Calculated properties

1. Ge/AlAs0.25P0.4375Sb0.3125 heterojunction grown on Ge(110): HSE06 with spin–orbit coupling (remark: this method failed a lab check: barrier for electrons) electron barrier from Ge into AlAs0.25P0.4375Sb0.3125 -0.165 eV